Calculated properties

DFT (r2SCAN) gives WTaCN (Pmm2) a r2SCAN resistivity of a square wire of width 8 nm at 300 K of 98.0 uOhm cm.
DFT (r2SCAN) predicts that rocksalt scandium bismuthide has a r2SCAN resistivity of a square wire of width 8 nm at 300 K of 68.7 uOhm cm.
DFT (r2SCAN) gives NbW3 (Fm-3m) a r2SCAN resistivity of a square wire of width 8 nm at 300 K of 17.2 uOhm cm.
DFT (r2SCAN) gives pyrite-type copper disulfide a r2SCAN resistivity of a square wire of width 8 nm at 300 K of 43.2 uOhm cm.